Within r2SCAN+rVV10, alpha-MoO₃ is found to have a m*_DOS,h of 3.9 mₑ, an effective density of states at the valence band edge at 300 K of 1.9e+20 cm^-3 and a valence-band separation Ev1 − Ev2 of 0.00 eV.